According to LDA, tetragonal TiPd5Si (P4/mmm, #123) (remark: doubtful: it includes the strain energy of another functional's geometry) has a formation energy per atom of -0.7 eV per atom.
At the HSE06 level, PbMoF6 (P312) (+1.5% uniaxial strain along [0001]) shows a unit cell dimension a of 5.454 angstrom, a unit-cell edge length c of 5.472 angstrom, a density of 4.914 g/cm3, an average nearest-neighbor distance of 2.024 angstrom, a minimum distance from F to its nearest neighbors of 1.959 angstrom and a distance from F to its farthest first-shell neighbor of 1.959 angstrom.
At the PBEsol level, hexagonal CaPdP (P6_3/mmc, #194) (under biaxial strain of -2% in the (10-10) plane) shows a DOS within ~0.2 eV of EF of 0.634 states/eV per atom, a strain energy of 6.981 meV atom⁻¹ and a mean in-plane normal stress in the tension-positive convention of -2.758 GPa.
According to r2SCAN, In3S4 (Cmmm) has a density of 4.928 g/cm3, an average nearest-neighbor distance of 2.648 angstrom, a unit cell dimension a of 7.802 angstrom, a length of lattice vector b of 10.66 angstrom, a unit-cell edge length c of 3.829 angstrom and a mean distance between the indium site and the 6 closest atoms of 2.688 angstrom.
At the SCC-DFTB+LJ (tight binding) level, monoclinic C14H8S2 (P2_1/c, #14) (remark: doubtful) shows a directionally averaged hole effective mass (harmonic mean) of 8.160 mₑ.
According to PBEsol, cubic RuAu7 (Fm-3m, #225) (with the lattice vectors of RuIr7) has a calculated bandgap of 0.0 eV.
At the r2SCAN level, orthorhombic BaAgPbGa2 (Imm2, #44) shows a density of 7.595 g/cm3, an average nearest-neighbor distance of 2.887 angstrom, a unit cell dimension a of 4.631 angstrom, a length of lattice vector b of 4.800 angstrom, a unit-cell edge length c of 11.64 angstrom and a mean distance between the lead site and the 4 closest atoms of 2.855 angstrom.
According to PBE0, tetragonal zircon BiVO4 (under biaxial strain of -2.4% in the (001) plane) has a calculated minimum direct band gap of 4.182 eV.